AgCd2F5 (Cmcm, #63) / r2SCAN0 / theoretical energy band gap: 4.38 eV